Task: estimate the r²SCAN shifted to the HSE06 gap result for DyLi3Se3 (R-3, #148).
Answer: refractive index perpendicular to the c axis at 589 nm 2.35 and index of refraction for c-polarized light (589 nm) 2.37

Task: estimate the r²SCAN+rVV10 result for C3H5CdCl3N2 (C2/c, #15).
Answer: m_h* along a 0.90 mₑ and hole effective mass along b 4.8 mₑ

Task: estimate the r2SCAN result for AuNi2RhSc4 (R-3m, #166).
Answer: total DOS at the Fermi energy calculated with SOC 0.65 per eV per atom

Q: What does r²SCAN+U give for CoCrO4 (I41md, #109)?
A: The E_form is -1.5 eV atom⁻¹.

Task: estimate the r2SCAN result for RhRu4V5 (P4/mmm, #123).
Answer: mean atomic volume 14 Å³ per atom

Task: estimate the r2SCAN result for CaMg2Ag2 (I4/mmm).
Answer: elastic modulus c11 49.7 GPa, elastic modulus c12 46.7 GPa, elastic modulus c13 40.2 GPa, elastic modulus c33 80.5 GPa, elastic modulus c44 18.4 GPa and elastic modulus c66 29.0 GPa

Q: What does r2SCAN give for Ac2N2Se (C2/c)?
A: The average Bader volume per Ac atom is 23.9 Å^3, the average Bader volume per N atom is 14.1 Å^3 and the average Bader volume per Se atom is 34.6 Å^3.

Q: What does HSE06 give for LaN3Ta (C2/m, #12)?
A: The calculated energy band gap is 1.8 eV.

Q: What does r2SCAN give for AlB2Co5Sc2 (P4/mbm, #127)?
A: The Sc 3d partial density of states at the Fermi level per eV per Sc atom is 0.23, the Co 3d partial density of states at the Fermi level per eV per Co atom is 0.24, the Al 3p partial density of states at the Fermi level per eV per Al atom is 0.069 and the B 2p partial density of states at the Fermi level per eV per B atom is 0.10.

Task: estimate the r2SCAN result for Sr2CaPd3Pt6 (R-3m).
Answer: rigidity modulus 56.2 GPa, tensile modulus 149 GPa, Poisson ratio 0.32, calculated density 12.4 g cm⁻³, bulk modulus of elasticity 140 GPa and A^U 0.18

Task: estimate the r²SCAN shifted to the HSE06 gap result for CuO8SrW2 (P-1, #2).
Answer: absorption threshold for vertical transitions at α = 1 μm⁻¹ 3.77 eV, calculated absorption edge offset above E_g 0.12 eV, absorption threshold for vertical transitions at α = 10 μm⁻¹ 3.77 eV, direct contribution to the absorption coefficient at 589 nm 0.00 per μm and ideal solar cell efficiency η (thickness L = 0.5 μm, direct absorption) 0.3 %

Task: estimate the r²SCAN+U+rVV10 result for Cl6KPbTi (Cc, #9).
Answer: potassium electric field gradient (V_zz) 0.90 ×10²¹ V/m², EFG asymmetry parameter η at the K site 0.17, magnitude of the K quadrupole coupling constant 1.31 MHz, highest pure quadrupole resonance frequency of potassium 0.658 MHz, lead electric field gradient (V_zz) -5.88 ×10²¹ V/m² and EFG asymmetry parameter η at the Pb site 0.32